{"compound": "anatase TiO2 (001) (bulk I41/amd, free-standing slab, 6 cation layers)", "system": "(2×2) surface cell of 57 Å², 6 HF adsorbed per side", "method": "one-shot HSE06 on r2SCAN+rVV10 orbitals and geometries", "remark": "not checked against measurements; these methods wrongly put other TiO2 phases below rutile", "energy above the bulk rutile polymorph (P42/mnm) plus free HF at 0 K [meV per cation]": -415.7, "E_bulk(parent crystal) − E_bulk(rutile, P42/mnm) [meV per cation]": -90.5}